G0W0 from HSE06 predicts that chalcopyrite LiInSe2 [I-42d] has a least direct gap by G0W0 from HSE06 of 3.29 eV and an excess of the least direct gap over the band gap by G0W0 from HSE06 of 0.00 eV. Experimentally, LiInSe2 (orthorhombic, Pna21) has a band gap of 2.86 eV (direct).
G0W0 from HSE06 gives MgCN2 [R-3m] a least direct gap by G0W0 from HSE06 of 7.38 eV and an excess of the least direct gap over the band gap by G0W0 from HSE06 of 0.42 eV.
G0W0 from HSE06 predicts that Cd4TeSeS2 [I-42m] has a least direct gap by G0W0 from HSE06 of 2.04 eV and an excess of the least direct gap over the band gap by G0W0 from HSE06 of 0.00 eV.
G0W0 from HSE06 predicts that CdBeS2 [Pna21] has a least direct gap by G0W0 from HSE06 of 4.27 eV and an excess of the least direct gap over the band gap by G0W0 from HSE06 of 0.00 eV.
G0W0 from HSE06 gives MgIn2SnN4 [I-42m] a least direct gap by G0W0 from HSE06 of 1.66 eV and an excess of the least direct gap over the band gap by G0W0 from HSE06 of 0.00 eV.